Relaxed structures from a DFT study of interstitial H near the interface of Al2O3 on In-terminated InP(001)

They can include metastable forms and reference structures, such as a clean host or a free molecule. Learned potentials proposed many of the starting structures, and made any amorphous part.

A periodic cell (Al58H3In56O98P48, charge -1), relaxed in HSE06:
263
Lattice="11.8136 0 0 0 11.8136 0 0.3338 0.4991 31.6408" pbc="T T T"
In 0.5 0.111 0.056
In 9.036 3.165 0.14
O 7.885 10.85 0.083
In 6.058 0.097 0.473
In 0.311 5.735 0.462
In 2.966 3.14 0.551
In 2.98 9.077 1.009
In 8.899 9.268 0.999
P 7.459 1.831 1.702
P 4.428 4.882 1.702
P 10.339 4.593 1.839
P 7.283 7.576 1.819
P 1.48 1.616 1.922
P 10.655 10.775 1.89
P 1.443 7.433 2.007
P 4.573 10.64 2.079
In 5.891 3.359 3.108
In 8.945 0.325 3.231
In 8.83 6.17 3.243
In 11.822 3.136 3.333
In 2.994 0.297 3.448
In 3.02 6.008 3.433
In 11.842 9.119 3.385
In 6.069 9.065 3.454
P 7.403 4.667 4.75
P 10.348 1.725 4.843
P 4.548 1.817 4.761
P 4.46 7.622 4.84
P 10.345 7.601 4.784
P 7.502 10.671 4.814
P 1.458 4.609 4.868
P 1.558 10.546 4.864
In 5.976 0.307 6.242
In 5.966 6.146 6.248
In 11.853 0.234 6.264
In 3.018 3.185 6.269
In 8.867 3.225 6.254
In 11.827 6.148 6.272
In 3.028 9.09 6.325
In 8.917 9.123 6.25
P 1.53 1.711 7.741
P 4.484 4.679 7.741
P 7.433 7.644 7.728
P 4.505 10.619 7.74
P 7.43 1.749 7.772
P 10.351 4.681 7.754
P 1.508 7.62 7.757
P 10.388 10.576 7.753
In 3.003 0.246 9.207
In 8.914 0.251 9.198
In 5.952 3.225 9.217
In 11.856 3.199 9.183
In 3.003 6.146 9.19
In 8.899 6.176 9.202
In 5.959 9.119 9.191
In 11.855 9.104 9.211
P 4.471 1.74 10.679
P 10.398 1.719 10.682
P 1.505 4.696 10.666
P 7.432 4.708 10.688
P 4.491 7.615 10.667
P 10.39 7.625 10.695
P 1.504 10.595 10.682
P 7.44 10.582 10.677
In 5.982 0.281 12.117
In 2.98 3.223 12.11
In 8.931 3.23 12.111
In 2.967 9.071 12.081
In 8.904 9.097 12.137
In 11.852 0.243 12.177
In 5.974 6.173 12.168
In 11.861 6.153 12.168
P 4.461 10.559 13.485
P 1.497 1.794 13.609
P 7.458 1.781 13.582
P 4.473 4.671 13.598
P 10.395 4.662 13.647
P 1.514 7.652 13.643
P 10.343 10.568 13.637
P 7.491 7.607 13.664
In 3.03 0.259 14.909
In 5.98 9.187 14.966
In 8.905 0.308 15.068
In 5.937 3.194 15.067
In 2.994 6.128 15.051
In 11.764 9.047 15.12
In 11.835 3.21 15.172
In 8.953 6.095 15.171
P 4.633 1.489 16.443
P 4.602 7.598 16.43
P 1.408 10.755 16.371
P 7.273 10.776 16.465
P 10.393 1.668 16.646
P 7.423 4.592 16.628
P 1.556 4.71 16.592
P 10.492 7.464 16.735
In 2.961 9.125 17.428
In 8.804 9.119 17.519
In 3.025 2.937 17.638
In 6.307 6.442 17.945
In 8.822 2.998 18.147
In 0.302 0.451 18.157
O 1.488 7.956 18.345
In 6.034 0.354 18.436
In 0.479 6.17 18.456
O 7.284 8.111 18.578
O 1.49 2.032 18.767
O 7.757 1.408 19.117
O 4.395 3.314 19.143
H 9.58 4.065 19.274
O 2.685 10.136 19.291
O 8.613 10.231 19.332
O 4.304 0.672 19.731
O 3.313 5.973 19.662
Al 1.311 9.006 19.727
O 5.625 10.249 19.8
O 0.661 4.587 19.897
O 6.009 5.824 19.934
Al 7.125 9.293 19.898
Al 4.54 4.816 19.988
O 11.422 9.341 19.98
O 11.506 11.786 20.07
Al 1.085 2.912 20.226
Al 10.085 10.642 20.304
Al 3.968 10.839 20.309
O 11.693 6.925 20.597
Al 4.343 2.225 20.72
Al 7.931 1.416 20.926
O 11.366 2.462 20.98
O 6.215 2.175 21.083
Al 3.03 6.791 21.136
O 2.233 8.319 21.082
O 2.552 2.922 21.222
O 9.489 0.432 21.303
Al 0.397 5.481 21.383
O 7.12 8.212 21.353
Al 6.141 6.705 21.506
Al 10.944 8.319 21.47
O 4.706 4.001 21.569
O 9.536 9.5 21.554
O 8.498 3.053 21.663
Al 11.329 0.794 21.777
O 3.15 10.635 21.97
Al 10.22 3.257 22.114
Al 6.646 3.663 22.087
O 2.057 5.635 22.127
O 4.487 6.893 22.114
O 7.265 11.951 22.096
O 4.239 1.152 22.303
O 10.891 4.883 22.405
O 1.199 0.892 22.519
O 6.865 5.425 22.505
Al 3.01 4.059 22.587
O 9.851 7.371 22.627
Al 8.443 8.535 22.633
Al 2.12 9.244 22.608
O 0.306 9.031 22.653
Al 5.913 1.058 22.768
Al 8.907 11.509 22.972
Al 2.816 12.129 22.963
O 10.802 11.433 23.161
O 10.931 2.282 23.412
O 6.452 2.658 23.523
Al 10.207 6.016 23.667
O 1.556 3.712 23.765
O 2.82 8.076 23.767
O 8.489 9.957 23.793
Al 0.994 2.019 23.934
O 4.089 4.726 23.861
Al 11.719 10.194 23.944
Al 3.737 6.53 23.964
O 7.574 7.672 23.984
O 8.783 1.103 24.111
Al 7.171 5.984 24.202
O 1.729 10.309 24.207
O 8.864 5.155 24.373
O 6.11 0.417 24.528
O 2.743 1.229 24.502
Al 7.276 1.725 24.741
O 11.639 6.305 24.693
O 5.239 6.826 24.827
Al 1.134 5.066 24.908
Al 10.239 1.661 25.072
Al 8.114 8.934 25.22
Al 2.32 8.95 25.229
O 12.014 1.405 25.377
Al 4.967 4.571 25.397
O 6.717 4.758 25.384
O 2.567 5.931 25.394
O 10.937 9.548 25.378
O 6.283 9.555 25.515
O 9.424 7.548 25.742
Al 8.477 4.126 25.839
Al 11.309 7.749 25.942
Al 3.647 1.403 26.032
O 10.19 3.335 25.957
Al 5.296 8.171 25.988
Al 6.019 11.237 26
O 4.565 2.964 26.111
O 7.787 2.491 26.171
O 3.643 8.743 26.334
O 9.688 0.461 26.43
O 1.178 8.304 26.373
O 1 4.263 26.484
O 4.511 11.806 26.662
O 8.492 9.747 26.785
Al 10.21 10.54 26.787
Al 0.71 0.984 26.971
O 4.46 5.303 27.033
Al 2.567 5.065 27.209
O 6.443 7.502 27.18
O 12.024 11.179 27.192
O 2.351 1.437 27.266
Al 11.365 3.617 27.29
O 8.655 5.072 27.341
Al 9.276 6.689 27.269
O 6.895 12.052 27.363
Al 8.394 1.244 27.51
O 11.034 6.706 27.459
Al 2.526 8.065 27.739
Al 4.805 3.597 27.894
O 11.521 2.004 28.032
Al 7.352 8.956 28.047
O 1.845 6.418 28.121
Al 5.531 6.316 28.265
O 10.692 9.507 28.319
O 3.067 3.76 28.399
O 4.066 7.507 28.511
O 5.765 9.776 28.456
Al 5.318 12.035 28.505
O 4.846 1.994 28.575
O 8.676 2.628 28.588
O 6.209 4.578 28.583
O 8.636 7.61 28.554
Al 0.334 10.391 28.738
Al 7.976 4.191 28.779
Al 12.061 6.192 28.799
O 1.896 9.502 28.841
Al 3.053 1.844 28.909
O 11.729 4.438 28.888
O 9.19 12.12 29.013
O 3.619 11.866 29.274
Al 10.611 1.269 29.402
Al 9.549 8.797 29.426
Al 5.073 8.536 29.523
O 8.082 9.713 29.546
O 6.101 7.132 29.831
O 11.735 11.711 29.874
Al 2.944 10.455 29.965
Al 7.955 11.365 29.992
O 6.358 12.09 30.037
O 1.763 2.04 30.127
Al 0.653 3.407 30.184
O 8.585 4.806 30.281
O 11.841 6.99 30.31
O 10.956 2.468 30.738
O 4.099 9.331 30.702
H 10.957 8.034 30.912
O 10.21 8.715 31.024
H 4.398 2.667 31.212
O 1.502 4.509 31.283
O 2.087 10.802 31.45
In 7.011 6.027 31.501

A periodic cell (Al58H3In56O98P48, charge -1), relaxed in HSE06:
263
Lattice="11.8136 0 0 0 11.8136 0 0.3338 0.4991 31.6408" pbc="T T T"
In 0.496 0.096 0.074
In 9.018 3.16 0.129
O 7.911 10.843 0.076
In 6.086 0.062 0.487
In 2.975 3.147 0.534
In 0.325 5.706 0.553
In 8.974 9.198 0.878
In 2.992 9.074 1.005
P 7.464 1.819 1.704
P 4.437 4.88 1.701
P 7.313 7.579 1.802
P 1.498 1.62 1.913
P 10.324 4.564 1.854
P 10.652 10.749 1.873
P 1.464 7.433 2.025
P 4.582 10.629 2.086
In 5.899 3.352 3.105
In 8.952 0.296 3.211
In 8.832 6.173 3.243
In 11.83 3.115 3.341
In 3.003 0.296 3.445
In 3.04 5.997 3.445
In 6.093 9.049 3.44
In 11.842 9.12 3.384
P 7.411 4.66 4.748
P 10.349 1.701 4.836
P 4.558 1.812 4.76
P 4.479 7.617 4.838
P 10.355 7.593 4.784
P 7.512 10.658 4.809
P 1.464 4.6 4.868
P 1.567 10.542 4.859
In 5.986 0.296 6.236
In 8.877 3.212 6.246
In 8.926 9.115 6.249
In 11.861 0.224 6.263
In 3.026 3.177 6.27
In 5.976 6.136 6.25
In 11.836 6.141 6.272
In 3.039 9.083 6.319
P 1.536 1.702 7.74
P 4.492 4.671 7.741
P 10.358 4.67 7.75
P 7.442 7.636 7.729
P 4.513 10.612 7.737
P 7.438 1.74 7.768
P 1.519 7.614 7.753
P 10.396 10.567 7.753
In 3.011 0.237 9.205
In 8.921 0.243 9.197
In 5.961 3.215 9.215
In 11.863 3.191 9.181
In 3.011 6.139 9.189
In 8.907 6.166 9.2
In 5.967 9.112 9.189
In 11.864 9.095 9.209
P 4.478 1.732 10.677
P 10.405 1.711 10.681
P 1.511 4.689 10.664
P 7.439 4.699 10.687
P 4.498 7.608 10.666
P 10.397 7.617 10.692
P 1.511 10.587 10.68
P 7.447 10.575 10.675
In 5.989 0.273 12.116
In 2.987 3.216 12.107
In 8.938 3.223 12.11
In 2.974 9.064 12.08
In 8.912 9.089 12.135
In 11.859 0.236 12.176
In 11.868 6.145 12.167
In 5.981 6.166 12.167
P 4.467 10.553 13.484
P 1.503 1.788 13.608
P 7.464 1.775 13.582
P 4.478 4.665 13.597
P 10.401 4.655 13.646
P 1.52 7.645 13.642
P 10.349 10.561 13.636
P 7.497 7.6 13.663
In 3.036 0.253 14.908
In 3 6.122 15.05
In 5.986 9.181 14.965
In 8.911 0.301 15.066
In 5.943 3.188 15.066
In 11.771 9.041 15.12
In 11.841 3.204 15.171
In 8.959 6.089 15.17
P 4.636 1.485 16.444
P 4.607 7.593 16.429
P 1.413 10.751 16.371
P 7.277 10.772 16.463
P 10.398 1.662 16.645
P 7.427 4.588 16.627
P 1.56 4.705 16.591
P 10.497 7.46 16.734
In 2.967 9.121 17.429
In 8.808 9.115 17.518
In 3.027 2.932 17.638
In 6.312 6.437 17.944
In 8.827 2.994 18.145
In 0.307 0.448 18.157
O 1.492 7.955 18.345
In 6.037 0.352 18.436
In 0.485 6.168 18.455
O 7.287 8.109 18.577
O 1.492 2.03 18.77
O 7.759 1.408 19.116
O 4.393 3.314 19.144
H 9.586 4.061 19.271
O 2.688 10.135 19.291
O 8.615 10.23 19.329
O 4.306 0.672 19.732
O 3.311 5.972 19.663
Al 1.313 9.005 19.726
O 5.627 10.249 19.799
O 0.662 4.586 19.897
O 6.008 5.824 19.933
Al 7.127 9.292 19.895
Al 4.538 4.816 19.989
O 11.424 9.34 19.977
O 11.508 11.786 20.07
Al 1.085 2.911 20.227
Al 10.086 10.642 20.302
Al 3.97 10.839 20.31
O 11.695 6.925 20.597
Al 4.343 2.226 20.721
Al 7.931 1.417 20.925
O 11.367 2.462 20.983
O 6.215 2.177 21.082
Al 3.03 6.791 21.137
O 2.234 8.32 21.082
O 2.551 2.922 21.225
O 9.489 0.432 21.3
Al 0.398 5.481 21.383
O 7.12 8.212 21.35
Al 6.141 6.705 21.506
Al 10.946 8.319 21.468
O 4.705 4.002 21.57
O 9.538 9.499 21.551
O 8.5 3.054 21.663
Al 11.33 0.793 21.776
O 3.151 10.636 21.971
Al 10.221 3.257 22.116
Al 6.647 3.663 22.086
O 2.057 5.635 22.129
O 4.487 6.894 22.115
O 7.264 11.954 22.094
O 4.24 1.153 22.304
O 10.894 4.883 22.406
O 1.199 0.892 22.521
O 6.865 5.426 22.503
Al 3.01 4.06 22.589
O 9.852 7.371 22.626
Al 8.444 8.535 22.63
Al 2.121 9.245 22.608
O 0.306 9.033 22.651
Al 5.913 1.059 22.769
Al 8.906 11.511 22.97
Al 2.817 12.131 22.964
O 10.801 11.435 23.159
O 10.932 2.284 23.416
O 6.452 2.66 23.523
Al 10.208 6.017 23.667
O 1.556 3.713 23.771
O 2.816 8.075 23.768
O 8.487 9.958 23.787
Al 0.994 2.019 23.937
O 4.089 4.728 23.862
Al 11.719 10.197 23.942
Al 3.738 6.531 23.964
O 7.573 7.673 23.981
O 8.784 1.104 24.109
Al 7.173 5.986 24.2
O 1.728 10.31 24.208
O 8.865 5.157 24.372
O 6.112 0.418 24.528
O 2.744 1.231 24.503
Al 7.277 1.726 24.739
O 11.636 6.308 24.698
O 5.237 6.829 24.829
Al 1.13 5.068 24.912
Al 10.239 1.66 25.073
Al 8.107 8.94 25.214
Al 2.316 8.95 25.229
O 12.015 1.406 25.381
Al 4.97 4.573 25.398
O 6.718 4.761 25.383
O 2.566 5.929 25.399
O 10.938 9.552 25.376
O 6.276 9.557 25.509
O 9.423 7.554 25.742
Al 8.478 4.129 25.84
Al 11.303 7.758 25.941
Al 3.647 1.405 26.034
O 10.189 3.335 25.959
Al 5.294 8.174 25.989
Al 6.02 11.24 26.003
O 4.565 2.968 26.112
O 7.788 2.494 26.167
O 3.639 8.746 26.334
O 9.687 0.464 26.43
O 1.176 8.302 26.375
O 0.993 4.272 26.492
O 4.511 11.808 26.662
O 8.484 9.757 26.773
Al 10.204 10.542 26.789
Al 0.712 0.979 26.974
O 4.464 5.306 27.034
Al 2.576 5.066 27.204
O 6.441 7.507 27.18
O 12.024 11.177 27.199
O 2.35 1.441 27.267
Al 11.362 3.606 27.29
O 8.655 5.081 27.338
Al 9.265 6.703 27.271
O 6.895 12.057 27.366
Al 8.394 1.252 27.511
O 11.027 6.719 27.467
Al 2.527 8.07 27.738
Al 4.807 3.598 27.898
O 11.522 1.999 28.036
Al 7.356 8.966 28.044
O 1.85 6.417 28.126
Al 5.532 6.321 28.268
O 10.675 9.51 28.312
O 3.068 3.764 28.397
O 5.759 9.782 28.446
O 4.065 7.511 28.509
Al 5.318 12.033 28.509
O 4.844 1.993 28.576
O 8.662 2.639 28.585
O 6.209 4.584 28.586
O 8.63 7.627 28.553
Al 0.318 10.384 28.745
Al 7.976 4.205 28.779
Al 12.066 6.166 28.762
O 1.884 9.493 28.85
Al 3.051 1.846 28.912
O 11.722 4.433 28.892
O 9.194 12.131 29.01
O 3.614 11.865 29.273
Al 10.622 1.261 29.409
Al 5.076 8.542 29.518
Al 9.542 8.808 29.455
O 8.07 9.728 29.538
O 6.099 7.137 29.834
O 11.739 11.707 29.882
Al 2.938 10.455 29.965
Al 7.959 11.376 29.989
O 6.358 12.091 30.044
O 1.76 2.043 30.13
Al 0.648 3.404 30.195
O 8.605 4.826 30.271
O 11.882 6.949 30.32
H 11.206 7.705 30.625
O 10.951 2.468 30.74
O 4.099 9.332 30.696
O 10.272 8.645 30.987
H 4.387 2.718 31.148
O 1.493 4.526 31.279
In 7.015 6.035 31.505
O 2.094 10.799 31.457

A periodic cell (Al58H2In56O98P48), relaxed in r2SCAN:
262
Lattice="11.8136 0 0 0 11.8136 0 0.3338 0.4991 31.6408" pbc="T T T"
In 6.546 5.684 0.021
In 0.386 0.165 0.053
In 9.029 3.091 0.248
In 2.838 3.158 0.222
In 0.069 5.95 0.201
In 6.056 0.09 0.321
In 9.245 9.372 0.307
In 2.927 9.192 0.963
P 4.568 4.715 1.505
P 7.686 7.543 1.492
P 7.441 1.734 1.691
P 1.55 1.676 1.822
P 10.378 4.625 1.767
P 1.439 7.415 1.808
P 10.641 10.766 1.843
P 4.62 10.656 2
In 5.935 3.249 3.124
In 6.183 8.96 3.123
In 8.968 0.261 3.2
In 0.081 3.158 3.242
In 3.152 6.066 3.185
In 8.923 6.138 3.22
In 0.039 9.079 3.271
In 3.023 0.306 3.366
P 4.58 7.614 4.64
P 10.399 1.731 4.738
P 4.574 1.77 4.731
P 1.617 4.637 4.678
P 7.44 4.653 4.676
P 10.413 7.575 4.73
P 1.581 10.524 4.74
P 7.528 10.53 4.658
In 6.035 0.204 6.142
In 0.077 0.218 6.177
In 3.056 3.189 6.212
In 8.925 3.205 6.191
In 0.137 6.118 6.167
In 5.999 6.133 6.174
In 3.102 9.074 6.171
In 8.965 9.087 6.197
P 1.566 1.697 7.659
P 7.475 1.693 7.663
P 4.528 4.671 7.676
P 10.437 4.667 7.653
P 1.599 7.612 7.65
P 7.469 7.616 7.662
P 4.545 10.571 7.655
P 10.431 10.562 7.676
In 3.046 0.223 9.137
In 6.001 3.181 9.141
In 11.897 3.174 9.139
In 3.048 6.135 9.149
In 8.964 6.149 9.133
In 0.101 9.079 9.133
In 8.956 0.228 9.152
In 5.997 9.089 9.151
P 4.511 1.717 10.618
P 10.433 1.699 10.637
P 1.541 4.681 10.617
P 7.481 4.675 10.612
P 4.529 7.595 10.633
P 10.44 7.608 10.631
P 1.546 10.575 10.619
P 7.475 10.563 10.629
In 11.889 0.217 12.147
In 6.015 0.261 12.092
In 3.018 3.203 12.076
In 8.963 3.21 12.088
In 6.02 6.138 12.131
In 11.892 6.132 12.145
In 2.998 9.055 12.059
In 8.944 9.073 12.102
P 4.493 10.541 13.467
P 1.527 1.777 13.581
P 7.485 1.766 13.565
P 10.421 4.644 13.632
P 4.505 4.653 13.574
P 1.54 7.637 13.623
P 7.521 7.585 13.635
P 10.373 10.548 13.613
In 3.054 0.24 14.904
In 3.023 6.115 15.049
In 6.011 9.165 14.968
In 8.934 0.29 15.068
In 5.959 3.175 15.072
In 11.785 9.027 15.126
In 11.861 3.185 15.175
In 8.97 6.076 15.175
P 4.619 7.589 16.449
P 1.429 10.741 16.374
P 4.644 1.474 16.453
P 7.296 10.764 16.473
P 7.438 4.577 16.643
P 1.573 4.703 16.596
P 10.42 1.641 16.661
P 10.501 7.45 16.751
In 2.97 9.112 17.473
In 8.822 9.117 17.569
In 3.034 2.925 17.659
In 6.325 6.431 17.977
In 0.334 0.416 18.201
In 8.848 2.982 18.17
O 1.475 7.954 18.38
In 6.033 0.346 18.466
In 0.475 6.157 18.477
O 7.292 8.108 18.625
O 1.488 2.034 18.796
O 7.768 1.401 19.142
O 4.41 3.316 19.162
H 9.611 4.06 19.287
O 2.635 10.154 19.322
O 8.591 10.241 19.382
O 3.329 5.986 19.687
O 4.284 0.677 19.753
Al 1.27 8.999 19.768
O 5.595 10.238 19.816
O 0.662 4.6 19.932
Al 7.108 9.296 19.942
Al 4.553 4.819 20.01
O 6.028 5.825 19.981
O 11.367 9.336 20.004
O 11.515 11.784 20.122
Al 1.075 2.917 20.255
Al 10.064 10.662 20.348
Al 3.938 10.843 20.332
Al 4.333 2.23 20.745
O 11.686 6.949 20.657
Al 7.931 1.412 20.955
O 11.359 2.474 21.02
O 6.211 2.163 21.115
O 2.228 8.327 21.116
O 2.549 2.931 21.244
Al 3.036 6.803 21.162
O 9.487 0.448 21.339
Al 0.392 5.496 21.424
O 7.11 8.231 21.411
Al 10.911 8.339 21.525
O 4.714 4.006 21.594
Al 6.149 6.711 21.555
O 9.512 9.559 21.648
O 8.49 3.056 21.703
Al 11.322 0.806 21.822
O 3.142 10.646 22.001
Al 6.641 3.661 22.12
O 7.251 11.926 22.111
Al 10.214 3.259 22.164
O 2.06 5.647 22.159
O 4.49 6.917 22.163
O 4.223 1.168 22.331
O 10.877 4.889 22.436
O 1.183 0.892 22.563
Al 3 4.061 22.622
O 6.879 5.426 22.555
Al 2.115 9.258 22.643
O 9.806 7.386 22.67
Al 8.409 8.56 22.716
O 0.298 9.072 22.676
Al 5.904 1.057 22.778
Al 8.886 11.488 23.01
Al 2.803 12.142 22.994
O 10.775 11.461 23.228
O 10.927 2.271 23.463
O 6.442 2.659 23.564
Al 10.222 6.034 23.7
O 1.536 3.714 23.796
O 2.825 8.104 23.817
O 4.08 4.763 23.873
O 8.45 9.967 23.897
Al 0.973 2.009 24.005
Al 3.734 6.562 23.977
Al 11.724 10.229 23.983
O 8.735 1.106 24.136
O 7.526 7.676 24.062
Al 7.238 5.961 24.241
O 1.738 10.339 24.253
O 6.064 0.406 24.532
O 2.716 1.273 24.522
O 8.898 5.159 24.463
O 11.672 6.365 24.655
Al 7.234 1.712 24.794
Al 1.114 5.095 24.912
O 5.185 6.788 24.961
Al 10.22 1.57 25.089
Al 8.089 8.938 25.332
Al 2.343 8.985 25.284
O 11.995 1.308 25.447
Al 4.944 4.698 25.428
O 6.719 4.76 25.435
O 2.562 5.928 25.45
O 10.947 9.578 25.406
O 6.256 9.548 25.625
O 9.392 7.556 25.795
Al 8.444 4.057 25.892
O 10.135 3.257 25.953
Al 11.303 7.838 26.03
Al 5.928 11.241 25.99
Al 3.561 1.487 26.056
O 4.481 3.068 26.137
Al 5.311 8.144 26.112
O 7.712 2.445 26.276
O 1.212 8.308 26.416
O 3.667 8.807 26.412
O 9.634 12.213 26.442
O 0.97 4.273 26.487
O 4.44 11.875 26.68
O 8.517 9.674 26.942
Al 10.236 10.473 26.901
Al 0.612 0.901 27.099
O 4.442 5.391 27.121
Al 11.335 3.561 27.241
Al 2.528 5.125 27.206
Al 9.31 6.525 27.22
O 2.255 1.483 27.297
O 11.067 6.476 27.253
O 6.506 7.492 27.326
O 8.643 4.927 27.446
O 6.79 12.033 27.355
Al 8.332 1.147 27.545
O 11.883 11.15 27.516
Al 2.504 8.151 27.83
Al 4.74 3.694 27.9
O 11.403 1.99 28.075
O 10.834 9.115 28.102
O 1.85 6.463 28.225
Al 5.521 6.326 28.345
Al 7.726 8.695 28.284
O 2.997 3.829 28.419
Al 5.258 12.248 28.466
O 4.78 2.115 28.586
O 6.176 4.583 28.638
O 4.145 7.658 28.566
Al 12.006 6.097 28.655
O 8.83 7.308 28.669
O 8.695 2.543 28.779
O 11.639 4.388 28.83
Al 2.971 1.932 28.908
Al 7.905 4.135 28.921
O 1.842 9.504 28.943
O 6.373 9.691 28.967
O 9.012 11.936 28.955
Al 11.894 10.234 29.131
O 3.588 11.948 29.244
Al 10.322 1.31 29.399
Al 10.129 8.293 29.519
Al 5.19 8.578 29.658
O 8.653 9.37 29.82
Al 7.719 10.95 29.802
Al 2.91 10.531 29.928
O 6.311 12.118 29.927
O 11.243 6.847 30.03
O 6.042 7.045 29.995
O 11.512 11.854 29.984
O 1.716 2.138 30.168
Al 0.513 3.427 30.151
O 8.131 4.739 30.614
O 11.139 9.31 30.631
O 4.131 9.463 30.685
O 10.831 2.533 30.755
H 4.372 2.821 30.909
O 1.351 4.662 31.15
O 2.076 10.933 31.416
O 8.002 11.156 31.571
